{"formula": "monoclinic hafnium dioxide", "sg": "P2_1/c, No. 14", "case": "F dopant on an O site next to a Sc dopant on a Hf site, charge 0, on the O site with 3 Hf at 2.04 to 2.14 Å", "xc": "r2SCAN", "remark": "such values missed their lab check", "initial-state O 1s core-level binding energy shift relative to the pristine crystal for an atom 3.3 Å from the defect center [eV]": 0.08, "initial-state O 1s core-level binding energy shift relative to the pristine crystal for an atom 3.4 Å from the defect center [eV]": 0.04, "initial-state O 1s BE shift vs. the perfect crystal (avg. of 3 atoms, 3.6 Å from defect center) [eV]": 0.07, "initial-state O 1s core-level binding energy shift relative to the pristine crystal for an atom 4.8 Å from the defect center [eV]": 0.17, "initial-state O 1s core-level binding energy shift relative to the pristine crystal for an atom 5.1 Å from the defect center [eV]": 0.20}
{"formula": "HfZrO4", "sg": "Pc", "case": "C on O's site next to Sr on Hf's site, polar orthorhombic phase, Hf and Zr in alternate (001) planes, charge 0, on the O site with 2 Zr at 2.04 to 2.16 Å and 1 Hf at 2.13 Å", "xc": "r2SCAN", "remark": "such values missed their lab check", "initial-state O 1s core-level binding energy shift relative to the pristine crystal for an atom 2.3 Å from the defect center [eV]": 1.54, "initial-state O 1s core-level binding energy shift relative to the pristine crystal for an atom 2.5 Å from the defect center [eV]": -0.15, "initial-state O 1s core-level binding energy shift relative to the pristine crystal for an atom 2.6 Å from the defect center [eV]": 0.26, "initial-state O 1s core-level binding energy shift relative to the pristine crystal for an atom 2.7 Å from the defect center [eV]": -0.41, "initial-state O 1s core-level binding energy shift relative to the pristine crystal for an atom 2.8 Å from the defect center [eV]": 1.46, "initial-state O 1s core-level binding energy shift relative to the pristine crystal for an atom 2.9 Å from the defect center [eV]": -0.45}